Crystal; Symmetry; Case; Method; Remark; Result
tetragonal P42/nmc ZrO2 with Ce substituting 12.5% of the cations; -; clamped to the polar phase's (001) plane at -2% biaxial strain, in its own lowest orientation, one quasi-random Zr28Ce4O64 cell; r²SCAN+rVV10; -; "volume per cation site 34.18 Å³; mean in-plane stress (positive if tensile) -2.5 GPa"
wurtzite GaN with Gd on 16.7% of the cation sites; -; (0001) film at +2% biaxial strain, one quasi-random Ga40Gd8N48 cell; LDA; not checked against measurements; longitudinal sound speed along c at open circuit 6.57 km/s
aqueous half-reaction [VF4(H2O)2]⁻ + e⁻ ⇌ [VF4(H2O)2]²⁻; -; -; ωB97M-V/C-PCM//B3LYP-D4 with no outer waters and a literature proton hydration energy; the same calculation in ωB97M-V/SMD missed its lab check; standard reduction potential vs SHE -1.84 V
gas-phase dissociation GeMe(NH2)3 → GeMe(NH2)2 + NH2; -; -; PBE0-D3(BJ)//ωB97X-D3(BJ); not checked against measurements; bond dissociation energy at 0 K 3.60 eV
gaseous InBr⁺; -; doublet, cation of: indium monobromide; ωB97X-D3(BJ); -; In-Br distance 2.426 Å
vanadium trialuminide; #139; vacancy on the vanadium sublattice (v_V), D022 structure; GGA-PBEsol; "the same calculation in r2SCAN missed its lab check on diffusion in compounds; uses lower magnetic states in which it wasn't relaxed"; effective formation energy (stoichiometric crystal at 300 °C) 1.26 eV
bare Cu(111); -; "reaction C2H5O* + H2O → EtOH + OH* at a full inhibitor layer of ethanol (bound by EtOH → C2H5O* + ½ H2; 4.7 per nm²), 1.48 nm² cell"; optB88-vdW//r²SCAN+rVV10; "r2SCAN+rVV10 missed its lab check on layers' densities and losses; includes a rearrangement of the surface"; activation barrier (from the adsorbed state) 0.31 eV
4H-silicon carbide; -; As–O complex (As_Si–O_C), 4H polytype, charge +2, spin 1/2, on the hexagonal site of C and the quasi-cubic site of Si, about Cs symmetry, nucleus: C with 4 Si at 1.86 to 1.90 Å, 4.62 Å from the atom with the most spin, mean of 2 alike; HSE; -; "principal ¹³C hyperfine value (smallest in size) 10.9 MHz; principal ¹³C hyperfine value (middle in size) 10.9 MHz; principal ¹³C hyperfine value (largest in size) 16.2 MHz; core-polarization part of the isotropic ¹³C hyperfine coupling -1.60 MHz"